Within B2GP-PLYP-D3(BJ)//ωB97X-D3(BJ), Si-atom loss on electron ionization of gaseous HNSi (products: NH⁺ + Si + 2 e⁻) (parent molecule: iminosilylene) (remark: not checked against measurements; a ground state's spin is unsure) is found to have an Eth (thermochemical, 0 K) of 19.98 eV.

the gas-phase ion-pair process e⁻ + Lu(OH)3 → Lu(OH)2⁺ + OH⁻ + e⁻ was studied in B2GP-PLYP-D3(BJ)//ωB97X-D3(BJ) (remark: not checked against measurements), where its Eth (thermochemical, 0 K) equals 9.49 eV.

Within r²SCAN-D4//ωB97X-D3(BJ), dissociative ionization of gaseous SO2F2 into SOF2 + O⁺ + 2 e⁻ by electron impact (remark: not checked against measurements) is found to have an Eth (thermochemical, 0 K) of 17.99 eV.

Within PBE0-D3(BJ)//ωB97X-D3(BJ), the gas-phase dissociative electron attachment e⁻ + ZnCl(NH2) → Zn(NH2)⁻ + Cl (remark: not checked against measurements) is found to have an Eth (thermochemical, 0 K) of 3.40 eV.

the Cl-loss channel forming AlCl(NSi2H6)⁻ in DEA to gaseous AlCl2(NSi2H6) was studied in PBE0-D3(BJ)//ωB97X-D3(BJ) (remark: not checked against measurements), where its Eth (thermochemical, 0 K) equals 2.80 eV.

the gas-phase dissociative ionization e⁻ + TiF4(thf) → TiF3(thf) + F⁺ + 2 e⁻ (thf: tetrahydrofuran) was studied in PBE0-D3(BJ)//ωB97X-D3(BJ) (remark: not checked against measurements), where its Eth (thermochemical, 0 K) equals 22.70 eV.

the gas-phase dissociative electron attachment e⁻ + ZnH(NMe2) → Zn(NMe2)⁻ + H was studied in ωB97M-V//ωB97X-D3(BJ) (remark: not checked against measurements), where its Eth (thermochemical, 0 K) equals 2.10 eV.

Zr–H bond cleavage on electron attachment to gas-phase ZrH giving H⁻ and neutral Zr was studied in r²SCAN-D4//ωB97X-D3(BJ) (remark: not checked against measurements; a ground state's spin is unsure; an atom's spin-orbit lowering may be too small), where its Eth (thermochemical, 0 K) equals 2.21 eV.

H-atom loss on electron ionization of gaseous CH2FI (products: CHFI⁺ + H + 2 e⁻) was studied in r²SCAN-D4//ωB97X-D3(BJ), where its Eth (thermochemical, 0 K) equals 12.15 eV.

the gas-phase dissociative ionization e⁻ + Sc(OMe)2 → Sc(OMe) + OCH3⁺ (rearranged) + 2 e⁻ was studied in ωB97M-V//ωB97X-D3(BJ) (remark: not checked against measurements), where its Eth (thermochemical, 0 K) equals 11.65 eV.

the O-loss channel forming SnBr2⁻ in DEA to gaseous SnOBr2 was studied in CCSD(T)//ωB97X-D3(BJ) (remark: not checked against measurements), where its Eth (thermochemical, 0 K) equals 0.77 eV.

Within PBE0-D3(BJ)//ωB97X-D3(BJ), the gas-phase dissociative electron attachment e⁻ + PEt2 → PEt⁻ + C2H5 (remark: not checked against measurements) is found to have an Eth (thermochemical, 0 K) of 2.06 eV.

Within B2GP-PLYP-D3(BJ)//ωB97X-D3(BJ), the EI fragmentation of gaseous Mo(PH3) to Mo⁺ (Mo(PH3) + e⁻ → Mo⁺ + PH3 + 2e⁻) (remark: not checked against measurements; a species has a lower, rearranged form) is found to have an Eth (thermochemical, 0 K) of 7.22 eV.

Cl-atom loss on electron ionization of gaseous SbClBr2 (products: SbBr2⁺ + Cl + 2 e⁻) was studied in PBE0-D3(BJ)//ωB97X-D3(BJ) (remark: not checked against measurements), where its Eth (thermochemical, 0 K) equals 11.39 eV.

Within B2GP-PLYP-D3(BJ)//ωB97X-D3(BJ), the gas-phase dissociative ionization e⁻ + InMe2(CH2Ph) → InMe2⁺ + CH2Ph + 2 e⁻ (remark: not checked against measurements; spin-contaminated) is found to have an Eth (thermochemical, 0 K) of 8.19 eV.

Within PBE0-D3(BJ)//ωB97X-D3(BJ), the gas-phase dissociative electron attachment e⁻ + Zn(NMe2) → Zn + NMe2⁻ (remark: not checked against measurements) is found to have an Eth (thermochemical, 0 K) of -0.03 eV.

Within B2GP-PLYP-D3(BJ)//ωB97X-D3(BJ), electron-attachment-induced PF3 loss from gas-phase RhCl(PF3) giving RhCl⁻ (remark: not checked against measurements; a ground state's spin is unsure) is found to have an Eth (thermochemical, 0 K) of 0.51 eV.

the gas-phase dissociative electron attachment e⁻ + Ir(SiH3)(CO)3 → Ir(SiH3)(CO)2⁻ + CO was studied in PBE0-D3(BJ)//ωB97X-D3(BJ) (remark: not checked against measurements), where its Eth (thermochemical, 0 K) equals -0.04 eV.

the gas-phase dissociative ionization e⁻ + SiH2MeCl → SiHMeCl + H⁺ + 2 e⁻ was studied in r²SCAN-D4//ωB97X-D3(BJ) (remark: not checked against measurements), where its Eth (thermochemical, 0 K) equals 17.33 eV.

Within r²SCAN-D4//ωB97X-D3(BJ), the gas-phase dissociative ionization e⁻ + CrO2HEt → CrO2Et⁺ + H + 2 e⁻ (remark: not checked against measurements) is found to have an Eth (thermochemical, 0 K) of 11.23 eV.

Within r²SCAN-D4//ωB97X-D3(BJ), the gas-phase dissociative ionization e⁻ + 4-CF3C6H4NH2 → C6H6N⁺ (SMILES Nc1cc[c]cc1) + CF3 + 2 e⁻ (parent molecule: 4-(trifluoromethyl)aniline) is found to have an Eth (thermochemical, 0 K) of 11.97 eV.

the gas-phase dissociative electron attachment e⁻ + SbCl2(NHMe) → SbCl(NHMe) + Cl⁻ was studied in CCSD(T)//ωB97X-D3(BJ) (remark: not checked against measurements), where its Eth (thermochemical, 0 K) equals -0.02 eV.

the gas-phase dissociative electron attachment e⁻ + HfCl(NMe2) → Hf(NMe2) + Cl⁻ was studied in B2GP-PLYP-D3(BJ)//ωB97X-D3(BJ) (remark: not checked against measurements; the spin-orbit correction may lower a closed shell slightly too much), where its Eth (thermochemical, 0 K) equals 1.78 eV.

Within PBE0-D3(BJ)//ωB97X-D3(BJ), the gas-phase dissociative ionization e⁻ + FeCp(OH) → FeCp⁺ + OH + 2 e⁻ (remark: not checked against measurements) is found to have an Eth (thermochemical, 0 K) of 10.99 eV.

the F-loss channel forming MoF(OH)⁻ in DEA to gaseous MoF2(OH) was studied in CCSD(T)//ωB97X-D3(BJ) (remark: not checked against measurements; a ground state's spin is unsure), where its Eth (thermochemical, 0 K) equals 4.47 eV.

Within B2GP-PLYP-D3(BJ)//ωB97X-D3(BJ), the Cl⁻ + AlCl(SH)⁺ ion-pair channel of gas-phase AlCl2(SH) under electron impact (remark: not checked against measurements) is found to have an Eth (thermochemical, 0 K) of 8.85 eV.

Within B2GP-PLYP-D3(BJ)//ωB97X-D3(BJ), the gas-phase dissociative electron attachment e⁻ + SiMeI2 → SiMeI⁻ + I (remark: not checked against measurements) is found to have an Eth (thermochemical, 0 K) of 0.85 eV.

the gas-phase ion-pair formation e⁻ + FeCp(SiH3)(CO)2 → Fe(SiH3)(CO)2⁺ + Cp⁻ + e⁻ was studied in ωB97M-V//ωB97X-D3(BJ) (remark: not checked against measurements; the double hybrid and the other functionals disagree; spin-contaminated), where its Eth (thermochemical, 0 K) equals 9.46 eV.

Within r²SCAN-D4//ωB97X-D3(BJ), the gas-phase dissociative ionization e⁻ + Si(NH2)(NMe2) → Si(NMe2) + NH2⁺ + 2 e⁻ (remark: not checked against measurements) is found to have an Eth (thermochemical, 0 K) of 15.06 eV.

Within CCSD(T)//ωB97X-D3(BJ), the gas-phase dissociative electron attachment e⁻ + SiHCl2I → SiHClI⁻ + Cl (remark: not checked against measurements) is found to have an Eth (thermochemical, 0 K) of 1.99 eV.

the gas-phase dissociative electron attachment e⁻ + PH2(SH) → PH2⁻ + SH was studied in B2GP-PLYP-D3(BJ)//ωB97X-D3(BJ) (remark: not checked against measurements), where its Eth (thermochemical, 0 K) equals 1.60 eV.

Within ωB97M-V//ωB97X-D3(BJ), the gas-phase dissociative ionization e⁻ + Pt(acac) → Pt + acac⁺ (rearranged) + 2 e⁻ (acac: acetylacetonato) (remark: not checked against measurements; a ground state's spin is unsure) is found to have an Eth (thermochemical, 0 K) of 11.08 eV.